First-principles data

Crystal	Space group	Case	Functional	Remark	Result
H on Al<sub>3</sub>Ti(110), Al-terminated and precovered with 17.1 Al adatoms/nm²	-	lateral cell area: 1.4 nm²	r2SCAN+rVV10//rev-vdW-DF2	the same calculation in rev-vdW-DF2 missed its lab check on clean surfaces	E<sub>form</sub> (ref. H<sub>2</sub>(g)) -0.02 eV; change in adsorption energy relative to the clean surface (positive = weaker binding) 0.16 eV
the reaction N2H4* + Br* → NH2NH* + HBr* on Mo/N-terminated β-Mo2N(001)	-	-	harmonic transition-state theory on rev-vdW-DF2	this method missed its lab check on barriers; no saddle, and the path may rise further	lg(k<sub>rev</sub>/s⁻¹) at 300 °C, site-normalised, unit coverages 11.4
ZrSi2	Cmcm	free-standing 0.59 nm diameter [001] nanowire, 6 atoms per repeat, as Zr2Si4	DFT (r2SCAN)	magnetic here, unlike the bulk, perhaps spuriously	maximum atomic magnetic moment 0.44 μ_B; minimum atomic magnetic moment m<sub>min</sub> (negative when opposite to the largest moment) 0.00 μ_B; net total of the atom-resolved magnetic moments (6-atom cell) 0.88 μ_B
one H atom replacing one Si atom 4.4 Å under the Si-terminated (112) face of MoSi<sub>2</sub> in its tetragonal form	-	H off-centre in the vacancy, vacancy formation energy included	RPBE on rescaled rev-vdW-DF2 geometries	the same calculation in rev-vdW-DF2 missed its lab check on pure metals	E<sub>f</sub>(H_Si) with μ_H = ½ E(H<sub>2</sub>, g) and μ_Si from bulk Si 2.44 eV
a-InGaZnO (In:Ga:Zn = 5:1:6)	-	In atom (bonded to 6 O; 3.57 Å from the defect) at an O vacancy with one H 2.7 Å away (charge -1; as H on metal; the missing O was bonded to 1 In and 3 Zn; the metals nearest to the vacant site are Zn at 1.6 Å, Zn at 1.8 Å, In at 2.0 Å, Zn at 2.2 Å and Zn at 3.1 Å)	LAK on r2SCAN geometries	such values missed their lab check, which had only other elements; a learned potential made the glass; it may ionize in a larger cell; metals trap two of the electrons, and in HSE06 such forms are almost never as stable as charge +1	quadrupole coupling constant C_Q of ¹¹⁵In 144 MHz
a-InGaZnO (In:Ga:Zn = 2:1:2)	-	Zn atom (bonded to 5 O; to 4 O without the defect; 2.60 Å from the defect) at interstitial H (charge -1; as a hydroxyl; nearest metals Ga at 2.3 Å, Ga at 2.5 Å, Ga at 2.6 Å, Zn at 2.6 Å and In at 2.6 Å)	LAK on r2SCAN geometries	such values missed their lab check; a learned potential made the glass; metals trap two of the electrons, and in HSE06 such forms are almost never as stable as charge +1; includes a lasting rearrangement of the glass	C_Q(⁶⁷Zn) 20.9 MHz
reaction Al(CH3CH(CH2)CH3)2(dmap)* → Al(CH3CH(CH2)CH3)2* + dmap* on Al-terminated Ni2Al3(10-11)	-	dmap: 1-dimethylamino-2-propoxide	harmonic transition-state theory on rev-vdW-DF2	this method missed its lab check on barriers	log10 of the rate constant of the forward reaction in s⁻¹ at 200 °C 6.7; log10 of the rate constant of the forward reaction in s⁻¹ at 300 °C 7.9; log10 of the rate constant of the forward reaction in s⁻¹ at 400 °C 8.7; lg(k<sub>rev</sub>/s⁻¹) at 300 °C, site-normalised, unit coverages 4.3; log10 of the reactive sticking coefficient at 300 °C 0.0
H<sub>2</sub>O(ads) → OH(ads) + H(ads) on Mo(321) at a PhEt precoverage of 1.2 nm⁻²	-	1.67 nm² cell, PhEt: ethylbenzene	RPBE//rev-vdW-DF2	the clean surface's cell may differ in width	E<sub>TS</sub>(covered) − E<sub>TS</sub>(clean), both relative to the gas phase 0.24 eV
zirconium interfacial diffusion at the coincidence-lattice interface of Rh(111) against O-terminated SiO<sub>2</sub> α-quartz (0001)	-	13:4 lattice match, 13.9° rotation, strains of -1.5% and -1.5% in SiO<sub>2</sub>	DFT (r2SCAN)	this method missed its lab check; an idealized interface; metastable, as the host can rebuild around the defect	activation energy for diffusion along [-101] (including any defect formation energy) 2.93 eV; activation energy for diffusion along [1-21] (including any defect formation energy) 2.93 eV; minimum activation energy over directions, referenced to bulk diffusion -0.54 eV; minimum Q<sub>gb</sub> plus segregation energy, relative to lattice diffusion -4.14 eV
the reaction Ni(CO)4* → Ni(CO)3* + CO* on Si-terminated NiSi2(111) precovered with 5.2 H per nm²	-	1.15 nm² cell	harmonic transition-state theory on rev-vdW-DF2	this method missed its lab check on clean surfaces' barriers; any barrier to entering the layer is left out; may be too fast, as any rise to the separated fragments isn't counted	log₁₀ of the reaction probability per gas-surface collision at 300 °C, without blocking by the layer -4.6
reconstruction of the clean β-phase Si<sub>3</sub>N<sub>4</sub> (0001) face, after HF adsorption (2.7 molecules nm⁻²)	-	removal of one surface atom as NH3(g), A = 1.50 nm² per surface cell	HSE06//r2SCAN+rVV10	not checked against measurements; a rebuilt layer, which a real surface needn't reach; an upper bound	ΔE<sub>rem</sub> (minimum over sites found, any ligands supplied by the surface) 9.92 eV
amorphous gallium-zinc oxide (1:5 Ga:Zn)	-	O atom (of a hydroxyl; neighbours Zn at 1.94 Å (which has 4 O), Zn at 2.01 Å (4 O), Zn at 2.10 Å (4 O); H at 0.994 Å; 0.99 Å from the defect) at interstitial H (charge +1; as a hydroxyl; nearest metals Zn at 2.5 Å, Ga at 2.5 Å, Zn at 2.5 Å, Zn at 2.6 Å and Zn at 2.7 Å)	r2SCAN with a full core hole	such values missed their lab check; a learned potential made the glass	ΔE<sub>onset</sub> (O K-edge XAS, relative to the same atom without the defect) 1.87 eV; E<sub>centroid</sub>(with defect) − E<sub>centroid</sub>(without defect) for the same atom's O K-edge absorption 1.05 eV
amorphous SiOₓ with x = 1.75 (modelled as Si40O70)	-	reaction Si-O + H2 → Si-H + H-O of one molecule with one Si-O bond, at the bond with the lowest transition state found	r2SCAN on r2SCAN+rVV10 geometries	barely checked against measurements; the glass is a bond-switching model; probably about 0.2 eV too low, to judge by coupled cluster on molecules	reaction barrier measured from the molecule's most stable state beside the bond 1.92 eV
BaTiO<sub>3</sub> (perovskite, 8 f.u. cell, 2 Nd in place of Ba, 2 Al in place of Ti)	-	SG Cm, 1 SQS cell, unstressed	DD-PBE0 on r2SCAN+rVV10 geometries	not checked against measurements; 4f levels left out	calculated band gap 3.4 eV
elementary step Co(CH<sub>2</sub>CHCH<sub>2</sub>)(CO)<sub>3</sub>* ⟶ Co(CH<sub>2</sub>CHCH<sub>2</sub>)(CO)<sub>2</sub>* + CO* on CoSi<sub>2</sub>(111) (Si termination) precovered with 6.1 CH<sub>2</sub>CHCH<sub>2</sub>/nm²	-	lateral cell area: 1.49 nm²	harmonic transition-state theory on optB88-vdW//rev-vdW-DF2	the same calculation in rev-vdW-DF2 missed its lab check on clean surfaces' barriers; the surface itself rearranges; a lower path may have been missed; may be too fast, as any rise to the separated fragments isn't counted	log10 of the rate constant of the forward reaction in s⁻¹ at 200 °C 1.7; log10 of the rate constant of the forward reaction in s⁻¹ at 300 °C 4.0; log10 of the rate constant of the forward reaction in s⁻¹ at 400 °C 5.6; log₁₀ of the reaction probability per gas-surface collision at 300 °C, without blocking by the layer -8.0
Zn<sub>2</sub>SnO<sub>4</sub> (P<sub>4122</sub>) doped with Ga on 3.12% of the Zn sites (7.7×10²⁰ cm⁻³)	-	periodic supercell, dopant charge state q = 0, site next to 6 O, undoped r2SCAN cell parameters, site point group 2, SOC not included	LAK on r2SCAN geometries	not checked against measurements; another form is close in energy, and other methods may prefer it	rigid-band Fermi level above the CBM of the pristine host at the same electron density 0.945 eV; DOS(E<sub>F</sub>) of the pristine host under equivalent rigid-band electron doping 1.5e+21 per eV per cm³
rutile (titanium dioxide)	-	fluorine incorporated on the oxygen sublattice adjacent to fluorine incorporated on the oxygen sublattice, charge 0, spin 1, about C2 symmetry, nucleus: Ti with 6 O at 1.87 to 2.03 Å, 2.87 Å from the atom with the most spin, mean of 2 alike	PBEsol on HSE06 geometries	-	spin-up minus spin-down electron count in the atom's Voronoi cell 0.110 electrons
bilayer of GaSe-type Ga2SSe (Se-Ga-Ga-S from the bottom) on ZrS2 in AbC CaaC stacking	-	stacking sequence read from the bottom up, capital letters denote anions, lattice-matched by strain	HSE06-D3(BJ) on r2SCAN+rVV10 geometries	not checked against measurements	potential step (top vacuum minus bottom vacuum) -126.1 mV
isolated neutral Os–Hg atom pair	-	in the lowest electronic state located	scalar-relativistic r2SCAN	-	HOMO eigenvalue at an interatomic distance of 1.6 Å -4.34 eV; HOMO eigenvalue at an interatomic distance of 1.8 Å -4.19 eV; HOMO eigenvalue at an interatomic distance of 2 Å -4.61 eV; HOMO eigenvalue at an interatomic distance of 2.2 Å -4.59 eV; HOMO eigenvalue at an interatomic distance of 2.4 Å -4.48 eV; HOMO eigenvalue at an interatomic distance of 2.6 Å -4.41 eV
SiO<sub>2</sub> on pseudomorphic Si<sub>0.75</sub>Ge<sub>0.25</sub>(110) with the in-plane lattice constant of Si	-	Si dangling bond (backed by three Si, a centre of the Pb family) near the interface, 0.7 Å into the Si0.75Ge0.25 from interface 2, total charge 0, reaction: Si-H + HF → Si-F + H2	r2SCAN+rVV10 + transition-state theory with a kT/h prefactor	one path at one site in one model; an end point may not be fully relaxed; not checked against measurements	decadic logarithm of the forward rate constant in 1/s, corrected for zero-point energy, at 125 °C -2.2; decadic logarithm of the forward rate constant in 1/s, corrected for zero-point energy, at 400 °C 4.2
amorphous indium-gallium oxide (2:1 In:Ga)	-	Ga atom (bonded to 4 O; to 5 O without the defect; 2.29 Å from the defect) at an O vacancy (charge 0; the missing O was bonded to 3 In and 1 Ga; nearest metals In at 2.0 Å, In at 2.1 Å, In at 2.1 Å, Ga at 2.3 Å and Ga at 4.0 Å)	HSE06 on r2SCAN geometries	such values missed their lab check; a learned potential made the glass; it may ionize in a larger cell	nuclear quadrupole coupling constant C_Q of ⁷¹Ga 20.2 MHz
amorphous ZrF4	-	reaction Zr* + F* + SiI4(g) → ZrI* + SiFI3(g) at a top Zr atom (originally bonded to 6 F), 1.39 nm² cell	rev-vdW-DF2//r2SCAN+rVV10	not checked against measurements; one site of one small amorphous model	reaction energy of the ligand's uptake -0.09 eV
I2 adsorbed on Si-terminated MnP-structured RhSi(011) (b < a < c) precovered with 17.7 F nm⁻²	-	lateral cell area: 1.58 nm²	rev-vdW-DF2	this method missed its lab check on clean surfaces; the surface itself rearranges; an adsorbed state may be short-lived; only a state on top of the layer, and a chemisorbed one may have been missed; the layer has a lower arrangement that the search missed; may include a further rebuilding of the surface	adsorption energy E<sub>ads</sub> (negative = bound) -0.38 eV
aqueous cleavage of the Si-O bond of Si-OH at a corner of the cube Si8O12, whose other corners bear H (a cluster model of SiO2) by HF2⁻	-	plus 3 explicit H2O, etchant conc. 1 M, proceeding associatively	ωB97M-V/C-PCM//B3LYP-D4	this method missed its lab check	Gibbs free energy of activation ΔG‡ at 25 °C for the greatest climb from the reactants or any previously reached minimum 66.3 kJ mol⁻¹; log10 of the reaction rate per bond in 1/s from the Eyring equation at 25 °C with 1 M etchant 1.2
Co(CO)<sub>3</sub>(NO)* → Co(CO)<sub>3</sub>* + NO* on the (110) face of CoAl, Al/Co-terminated, with 4.4 CH<sub>3</sub> nm⁻² preadsorbed	-	lateral cell area: 0.91 nm²	RPBE//rev-vdW-DF2	the layer rearranges into a higher form than its reference, and a lower one may exist; the barrier may be too high, as the path starts above the reactants' lowest state; the saddle has no imaginary mode on a rigid slab	E<sub>TS</sub> − E<sub>IS</sub>, with the adsorbed reactant as initial state 0.62 eV
amorphous indium-zinc oxide (1:2 In:Zn)	-	O atom (bonded to 3 In and 1 Zn at 2.13 to 2.33 Å), sample 7, generated by quenching, no defect introduced	HSE06 on r2SCAN geometries	such values missed their lab check; a learned potential made the glass	C_Q(¹⁷O) -3.10 MHz
R3c LiTaO<sub>3</sub> with a 180° domain wall on (10-10)	-	X wall, -1% biaxial strain perpendicular to the polar axis	HSE06 on r2SCAN+rVV10 geometries	not checked against measurements; the cell's two walls differ	barrier to domain-wall propagation by one step, whole wall moving together 13.3 mJ/m²
CH<sub>3</sub>CH<sub>2</sub>OH(ads) → CH<sub>3</sub>CH<sub>2</sub>O(ads) + H(ads) on Ru(0001) at a CH<sub>2</sub>CHCH<sub>2</sub> precoverage of 2.9 nm⁻²	-	lateral cell area: 1.02 nm²	r2SCAN+rVV10//rev-vdW-DF2	not checked against measurements	energy of reaction with all species adsorbed separately -0.86 eV
breaking by HF<sub>2</sub>⁻ in the presence of NH<sub>4</sub>⁺, in water, of the Si-Si bond of an edge SiHF-Si on a ten-atom silicon cage capped with H (a (100)-face cluster model of silicon)	-	associative mechanism, 3 additional explicit waters, preformed etchant complex at 1 mol/L	ωB97M-V/SMD//B3LYP-D4	this method missed its lab check	ΔG<sub>RC</sub> relative to isolated reactants (T = 25 °C) 21.6 kJ mol⁻¹; ΔG<sub>TS1</sub> referenced to the separate reactants (Si–F bond making and H transfer, T = 25 °C) 25.5 kJ mol⁻¹; Gibbs free energy of the first intermediate (adduct) relative to the separated reactants at 25 °C 12.4 kJ mol⁻¹; Gibbs energy of the 2nd intermediate with respect to the infinitely separated reactants at 25 °C (bond ruptured, new group attached to the centre) 53.7 kJ mol⁻¹; G<sub>rel</sub> of TS3 (Si–O formation + H transfer, 25 °C, zero at isolated reactants) 59.2 kJ mol⁻¹; Gibbs energy ΔG of the post-reactive complex relative to the reactants at infinite separation (25 °C) -93.6 kJ mol⁻¹
GaAlSb2	P-4m2	interstitial W, an ordered alloy, with the pure elements as reservoirs	rev-vdW-DF2 with HSE06 band edges	a lower state may be missing; not checked against measurements	energy of defect formation with the Fermi level at the gap centre 4.24 eV; q minimizing the formation energy E<sub>f</sub>(q) at E<sub>F</sub> = E<sub>g</sub>/2 above the VBM 0.00 e
GaN(10-10), clean surface	-	band of the antisymmetric deformation of CH3 bonded to N (mixed with the umbrella of CH3 bonded to N; 17 modes per cell) at the reacting site after the step Hf(NMe2)4 → Hf(NMe2)3* + NMe2*, A<sub>cell</sub> = 1.0 nm²	r2SCAN+rVV10	the product may have lower forms	harmonic frequency ω of the band's lowest-frequency mode 1430 1/cm; position of the band's highest-lying mode in the harmonic approximation 1513 1/cm; harmonic vibrational wavenumber for light polarised along the surface normal 1496 1/cm; harmonic wavenumber for an electric field parallel to the surface 1468 1/cm
elementary step SiH<sub>2</sub>I<sub>2</sub>* → SiH<sub>2</sub>I* + I* on RuSi(110) (CsCl structure, Ru/Si termination) precovered with 12.3 O nm⁻²	-	lateral cell area: 0.97 nm²	RPBE//rev-vdW-DF2	the layer has a lower arrangement that the search missed; the surface itself rearranges; counts from the reactant's rearranged layer; the search may have missed a lower arrangement of the layer; may include a further rebuilding of the surface	E<sub>TS</sub> − E(gas-phase reactant) 2.38 eV